DFT results

At the DD-RSH-CAM with spin-orbit coupling level, ordered Ga2Se0.5S2.5 (P1) shows a calculated band gap of 3.13 eV. According to HSE06, LaCuSeS (P21/c) has a calculated band gap of 1.64 eV.